Formula; Symmetry; System; lab value; Method; Remark; me* [m₀]
Zn2TlCsP2; No. 164; -; -; GGA-PBEsol; doubtful: the gap is so narrow that the bands may be inverted; 0.25
diindium trioxide (In2O3); No. 36; (001) in-plane biaxial strain of +3%, no out-of-plane cell relaxation; unstrained In2O3 (cubic, Ia-3): electron mass = 0.3 m_e; HSE; -; 0.28
copper aluminium disulphide (CuAlS2); No. 166; -; CuAlS2 (I-42d): electron mass = 0.12 m_e (single crystal, exciton reflectivity analysis); v2-sregTM; -; 0.40
SnBrCl; No. 65; -; -; r²SCAN; -; 0.30
CdI2-type stannic selenide; -; under biaxial strain of -0.75% in the (10-10) plane; unstrained SnSe2 (trigonal, P-3m1): electron mass = 2.9 m_e (density-of-states); r2SCAN+rVV10; -; 0.31
Pb2HfMgO6; No. 216; -; -; GGA-PBEsol; -; 0.38
BaLa2O4; Cmcm; +0.75% uniaxial strain along [100]; -; GGA-PBEsol; -; 0.76
C8H18As2O4; C2/m; -; -; rVV10; -; 4.20
C26H26Br2N2S3; P-1; -; -; rVV10; -; 1.82
ordered Zr0.5Ti0.5O2; No. 47; +2.4% axial strain along [010] at fixed cross-section; -; GGA-PBEsol; doubtful; 1.01
InWO4; No. 164; -; -; GGA-PBEsol; -; 2.08
NbGaBa2O6; No. 123; uniaxial [100] strain of -2.4%; -; GGA-PBEsol; doubtful; 0.41
BN; P42/mnm; -; -; HSE; -; 0.41
monoclinic copper germanium sulphide; No. 9; -; -; GGA-PBEsol; -; 0.12
auric chloride (AuCl3); No. 14; under biaxial strain of +1% in the (001) plane; -; r2SCAN+D3(BJ); -; 2.03
Au2KP; No. 122; under biaxial strain of -1.5% in the (001) plane; -; GGA-PBEsol; -; 0.09
Ge3STe2; No. 8; -; -; HSE; -; 0.19
TaYN2O; No. 26; at 5 GPa; -; HSE; doubtful; 0.94
xenon(IV) fluoride (XeF4); No. 87; -; -; mBJ; doubtful; 3.90
BiLaKCsS4; No. 10; -; -; GGA-PBEsol; doubtful; 0.44
brookite titanium(IV) oxide; No. 61; -; TiO2 (anatase, I41/amd): electron mass = 1 m_e (single crystal); r²SCAN; -; 1.37
SnZnNa2Se4; No. 121; at 1 GPa; -; revTPSS; doubtful; 0.43
Ba2TlNbO6; R-3; +1.6% uniaxial strain along [0001], other dimensions held; -; r²SCAN; -; 0.34
CrW3O12; No. 8; -; -; r²SCAN; doubtful: the cells may differ in a second way, such as a distortion that only some of them made, so their differences needn't come from the stated change; 0.93